Computed values

When a Zn atom (bonded to 4 O; to 5 O without the defect; 2.64 Å from the defect) at an O vacancy (charge 0; the missing O was bonded to 1 In, 1 Ga and 2 Zn; nearest metals Ga at 1.6 Å, Zn at 1.8 Å, In at 2.2 Å, Zn at 2.6 Å and Ga at 3.5 Å) in a-InGaZnO$_4$ (low density, 5.53 g/cc) is calculated with DFT-r2SCAN (remark: not checked against measurements; a learned potential made the glass; with the core hole its sign may differ), the initial-state Zn 1s binding-energy shift (relative to its element's mean in the defect-free film) is 0.11 eV and the initial-state Zn 1s binding-energy shift (relative to the same atom without the defect) is 0.22 eV.